Simulation summary

Formula & Space group & System & Functional & Remark & Result \\
\hline
titanium orthosilicate (TiSiO₄) & F4̄3m, cubic & neutral Si on the Ti site (Si_Ti), 24-atom simulation cell & DFT-PBEsol & - & mean outward shift of the defect site's first shell of neighbours -0.151 Å; largest shift of a host atom 0.151 Å \\
Ga2SbAs & P3m1 & neutral Sb vacancy (site 1 of 3), 36-atom cell & DFT-PBE & - & mean outward shift of the defect site's first shell of neighbours -0.417 Å; largest shift of a host atom 1.144 Å \\
Li₁₂WMoN₈ & P4̄m2, tetragonal & neutral N vacancy defect (Vac_N) (next to 6 Li and 1 Mo), 44-atom simulation cell & DFT-PBEsol & - & mean outward shift of the defect site's first shell of neighbours 0.095 Å; largest shift of a host atom 0.135 Å \\
HfTi₂N₃ & P3̄m1, trigonal & neutral N vacancy defect (Vac_N) (next to 3 Hf and 3 Ti), 24-atom simulation cell & DFT-PBEsol & - & mean outward shift of the defect site's first shell of neighbours 0.040 Å; largest shift of a host atom 0.068 Å \\
Al₅GaAs₂Sb₄ & C2, monoclinic & neutral Sb vacancy defect (Vac_Sb) (next to 3 Al and 1 Ga), 36-atom simulation cell & DFT (LDA) & - & mean outward shift of the defect site's first shell of neighbours -0.243 Å; largest shift of a host atom 0.737 Å \\
HfTiSi₂ & Pmn2₁, orthorhombic & neutral Hf vacancy defect (Vac_Hf), 32-atom simulation cell & DFT-PBEsol & - & mean outward shift of the defect site's first shell of neighbours -0.090 Å; largest shift of a host atom 0.133 Å \\
Si₅Ge₃ & P4̄3m, cubic & neutral Si on the Ge site (Si_Ge), 32-atom simulation cell & DFT-PBEsol & - & mean outward shift of the defect site's first shell of neighbours -0.039 Å; largest shift of a host atom 0.039 Å \\
CsRbOs₄O₁₂ & I4̄m2, tetragonal & neutral O vacancy defect (Vac_O) (site 2 of 2), 36-atom simulation cell & DFT-PBEsol & - & mean outward shift of the defect site's first shell of neighbours 0.199 Å; largest shift of a host atom 0.282 Å \\
HfTaNb₄N₆ & Amm2, orthorhombic & neutral Nb vacancy defect (Vac_Nb) (site 1 of 4), 24-atom simulation cell & DFT-PBEsol & - & mean outward shift of the defect site's first shell of neighbours 0.079 Å; largest shift of a host atom 0.085 Å \\
SnSi₄Ge₅ & Cm, monoclinic & neutral Si on the Ge site (Si_Ge) (site 3 of 5), 30-atom simulation cell & DFT-r2SCAN & - & mean outward shift of the defect site's first shell of neighbours -0.036 Å; largest shift of a host atom 0.038 Å \\
Y2Sc2AlPN4 & Imm2 & neutral Sc vacancy (6-fold site), 30-atom cell & DFT-PBEsol & - & mean outward shift of the defect site's first shell of neighbours -0.012 Å; largest shift of a host atom 0.577 Å \\
Cd₄Mg₂S₅Te & P3m1, trigonal & neutral Cd on the Te site (Cd_Te), 48-atom simulation cell & DFT-PBE & - & mean outward shift of the defect site's first shell of neighbours 0.073 Å; largest shift of a host atom 0.213 Å \\
zirconium nitride (ZrN) & P6₃/mmc, hexagonal & neutral Zr vacancy defect (Vac_Zr), 36-atom simulation cell & DFT-r2SCAN & - & mean outward shift of the defect site's first shell of neighbours 0.117 Å; largest shift of a host atom 0.119 Å \\
MgGa2GeN4 & I-4 & neutral Ge-on-Mg antisite, 32-atom cell & DFT-PBEsol & - & mean outward shift of the defect site's first shell of neighbours 0.053 Å; largest shift of a host atom 0.053 Å \\
NbMo & Cmmm & neutral Nb-on-Mo antisite, under -1.5% of biaxial strain in the (100) plane, 32-atom cell & DFT-PBEsol & - & mean outward shift of the defect site's first shell of neighbours 0.022 Å; largest shift of a host atom 0.026 Å \\
ScInN₂ & R3̄m, rhombohedral & neutral In vacancy defect (Vac_In), 28-atom simulation cell & DFT-r2SCAN & - & mean outward shift of the defect site's first shell of neighbours 0.127 Å; largest shift of a host atom 0.128 Å \\
Ta₂VC₃ & I4/mmm, tetragonal & neutral C vacancy defect (Va_C) (next to 5 Ta and 1 V), 30-atom simulation cell & DFT-r2SCAN & - & mean outward shift of the defect site's first shell of neighbours 0.076 Å; largest shift of a host atom 0.167 Å \\
Ni₂CuZn & Fm3̄m, cubic & neutral Ni vacancy defect (Vac_Ni), 32-atom simulation cell & DFT-PBEsol & - & mean outward shift of the defect site's first shell of neighbours -0.094 Å; largest shift of a host atom 0.108 Å \\
PdSeS & P2₁/c, monoclinic & neutral Pd vacancy defect (Vac_Pd) (site 1 of 2), 24-atom simulation cell & rev-vdW-DF2 & - & mean outward shift of the defect site's first shell of neighbours 0.049 Å; largest shift of a host atom 0.190 Å \\
In₃Al₂P₃As₂ & Cm, monoclinic & neutral In vacancy defect (Vac_In) (site 2 of 3), 30-atom simulation cell & DFT-PBEsol & - & mean outward shift of the defect site's first shell of neighbours -0.405 Å; largest shift of a host atom 0.507 Å \\
Sr₂SnS₄ & Ama2, orthorhombic & neutral S vacancy defect (Vac_S) (3-fold site), 28-atom simulation cell & DFT-r2SCAN & doubtful: the result may have an error that comes from the set-up or the analysis & mean outward shift of the defect site's first shell of neighbours -0.364 Å \\
In₂AsSb & P3m1, trigonal & neutral Sb on the In site (Sb_In) (next to 1 As and 3 Sb), 36-atom simulation cell & DFT-r2SCAN & - & mean outward shift of the defect site's first shell of neighbours 0.126 Å; largest shift of a host atom 0.264 Å \\
MgPbSeTe & R3m & neutral Se vacancy, 28-atom cell & DFT-r2SCAN & doubtful: the result may have an error that comes from the set-up or the analysis & mean outward shift of the defect site's first shell of neighbours 0.384 Å \\
ScBiO₂Te & Fmm2, orthorhombic & neutral Bi on the Sc site (Bi_Sc), -2% biaxial strain in the (110) plane of the ordered structure, 25-atom supercell & DFT-PBEsol & - & mean outward shift of the defect site's first shell of neighbours 0.071 Å; largest shift of a host atom 0.101 Å \\